Simulation summary

(31-41) twin boundary in hcp Os by DFT-r2SCAN (remark: not checked against measurements) => work of separation 5.79 J/m2
methylated a-SiO2 representing SiOCH, with surface densities of 2.8 nm⁻² for Si-CH3 and 1.4 nm⁻² for OH, reaction AlH3(NMe3) → AlH3* + NMe3 (AlH3(NMe3) = trihydrido(trimethylamine)aluminium), A = 1.45 nm², P = 10 Pa by transition-state theory on r2SCAN+rVV10 (remark: this method missed its lab check on sticking probabilities; one patch of a glass that a learned potential made; the saddle may be that of another motion; the slab may have a lower form; with estimated vibrations) => log10 of the net rate per site in s⁻¹ at 150 °C, ignoring competing reactions -2.7, log10 of the net rate per site in s⁻¹ at 250 °C, ignoring competing reactions -2.1, log10 of the net rate per site in s⁻¹ at 350 °C, ignoring competing reactions -1.8, log10 of the net rate per site in s⁻¹ at 450 °C, ignoring competing reactions -1.6
bare Si(100), with buckled dimers (p(2×2)), Co atom (bonded to 3 C and N, and to Si of the surface) of intact adsorbed Co(CO)3(NO), coverage 0.85 per nm² by r2SCAN ΔSCF on r2SCAN+rVV10 geometries (remark: its lab check passed, but had no case like this; its calibration, in a metal, may not carry over; less sure for a transition metal in a compound) => BE(Co 2p3/2) relative to E_vac of the surface prior to adsorption (single-line experimental calibration) 785.26 eV
a-InGaZnO (In:Ga:Zn = 1:3:6), Ga atom (bonded to 4 O; 3.89 Å from the defect) at an O vacancy (charge +2; the missing O was bonded to 1 Ga and 3 Zn; nearest metals Zn at 2.2 Å, Ga at 2.5 Å, Zn at 2.6 Å, Zn at 2.7 Å and Zn at 3.4 Å) by LAK on r2SCAN geometries (remark: such values missed their lab check; a learned potential made the glass) => ⁷¹Ga quadrupolar coupling constant C_Q 16.3 MHz
gaseous SiFBr⁺, doublet, cation of: bromofluorosilylene by ωB97X-D3(BJ) => zero-point vibrational energy 0.106 eV
amorphous InGaZnO4 (a-InGaZnO4), Ga atom (bonded to 4 O; 2.92 Å from the defect) at interstitial H (charge -1; as H on metal; nearest metals Ga at 1.5 Å, Zn at 2.3 Å, Ga at 2.5 Å, Ga at 2.9 Å and Zn at 3.0 Å) by DFT-r2SCAN (remark: such values missed their lab check; a learned potential made the glass; the structure isn't a minimum in HSE06; usually not the lowest form at this charge) => ⁷¹Ga quadrupolar coupling constant C_Q -14.2 MHz, η_Q 0.83
antipolar orthorhombic (Pbca) ZrO2 doped with 12.5 cat.% C, σ = 0, single SQS configuration, Zr28C4O64 by r2SCAN+rVV10 => effective coordination number of carbon 2.9, mean C bond length 1.285 Å, effective coordination number of zirconium 6.2, mean Zr bond length 2.128 Å, effective coordination number of oxygen 2.7, mean O bond length 1.961 Å
CHCHCHCHCH_ads on ruthenium (10-11) by rev-vdW-DF2 => net Bader charge of the adsorbate -0.93 e, Δφ on adsorption at 0.93 nm² per adsorbate -0.77 eV, highest harmonic wavenumber of the adsorbate 3006 1/cm
MgO (Fm-3m), B on Mg's site next to F on O's site, charge +1, Cs symmetry, local vibrational mode: the highest of 3, mainly a stretch of O-B by HSE06 at r2SCAN's lattice (remark: its lab check passed, but had no case like this) => harm. freq. 831 1/cm
N on O's site with added H near the interface of amorphous Al2O3 on bixbyite In2O3(001), 7.2 Å into the bixbyite In2O3 from interface 1 by HISS (remark: one site in one model; includes a wider rearrangement of the stack; the passivant doesn't stay bonded at the defect; not checked against measurements) => hydrogen binding energy (positive when bound, relative to the free atom) for a charge-conserving reaction at q = +3 3.75 eV
an O vacancy with added H near the interface of Al2O3 on Si(001), 0.2 Å into the amorphous Al2O3 from interface 1, the upper (001) face of Si against Al2O3 by DFT-r2SCAN (remark: one site in one model; a metastable level in HSE06; its depth differs with its charge; the same calculation in HSE06 missed its lab check) => E_t − E_v (0/-1), Si 0.47 eV
bare Pt(111), one impact of a neutral 6.8 eV Xe atom, incident at 45° from the normal, on a line that passes 1.59 Å from Pt at the top and 1.69 Å from Pt at the top, slab at 0 K by r2SCAN molecular dynamics (remark: one trajectory, not a mean) => max. Xe depth relative to the highest host atom (positive below, negative above) -1.82 Å, minimum over time of the distance from the projectile to the nearest Pt atom 2.24 Å, peak recoil kinetic energy of any single Pt atom in the slab 1.06 eV
porous OSG (SiCOH) network of composition Si27C18O45H54 with three Si atoms for every two methyl groups, reaction Si-O + NH3 → Si-NH2 + H-O of one molecule with one Si-O bond, one site picked for a low-lying TS, d(Si–O) = 1.64 Å, ∠Si–O–Si = 131°, attacked Si bound to 3 O + 1 C, leaving O to 2 Si by rev-vdW-DF2 on r2SCAN+rVV10 geometries (remark: barely checked against measurements; the glass is a bond-switching model; probably about 0.2 eV too low, to judge by coupled cluster on molecules) => saddle-point energy (isolated molecule + pristine glass taken as zero) 0.88 eV, barrier height from the molecule's lowest-energy configuration adjacent to the bond 1.16 eV
clean (0001)-oriented α-Al2O3 surface, C atom (bonded to 2 H, C and Zn, and to Al of the surface; C-C 1.54 Å, C-Zn 2.18 Å, C-surface Al 2.13 Å) of intact adsorbed ZnEt2, θ = 0.73 nm⁻² by PBEsol ΔSCF on r2SCAN+rVV10 geometries (remark: its lab check passed, but had no case like this; at best metastable, as a reacted form is lower) => BE(C 1s) relative to E_vac of the surface prior to adsorption (single-line experimental calibration) 289.80 eV
cubic PtAl intermetallic (No. 198), suspended (100)-oriented film, 1.46 nm in thickness,, at 300 K, transport along the better-conducting in-plane <100> axis, 12 atomic layers thick, two Al/Pt surfaces each cut 0.92 Å above the adjacent Al/Pt layer by PBEsol + non-self-consistent spin-orbit coupling on rescaled r2SCAN geometries (remark: not checked against measurements) => Sharvin conductance per unit width with E_F shifted by -0.2 eV 4.44 G₀/nm, Sharvin conductance per unit width with E_F shifted by -0.1 eV 4.90 G₀/nm, Sharvin conductance per unit width with E_F shifted by +0.1 eV 4.96 G₀/nm, Sharvin conductance per unit width with E_F shifted by +0.2 eV 5.70 G₀/nm
atomic O adsorbed on Rh(111) precovered with 5.1 O per nm², 1.57 nm² cell by optB88-vdW//rev-vdW-DF2 (remark: the same calculation in rev-vdW-DF2 missed its lab check on clean surfaces) => E_f (vs. H2O(g), H2(g)) 0.70 eV